Within ωB97X-D3(BJ), gaseous PH2SiH2Cl is found to have a dipole moment of 0.68 D. Within rev-vdW-DF2, gaseous Fe(C17H23)2 (C17H23 has SMILES CC(C)(C)c1c[c-](C(C)(C)C)c2ccccc12) (from the crystalline phase in P21/c with Z_prim = 4) is found to have a dipole moment of 0.62 D and a mean Fe-C bond length of 2.090 Å. gaseous CH3N(CH3)SiH(PH2)N(CH3)CH3 was studied in ωB97X-D3(BJ), where its dipole moment equals 1.73 D. gaseous MoH(NH2NH)(EtCp)2 was studied in ωB97X-D3(BJ), where its dipole moment equals 2.59 D.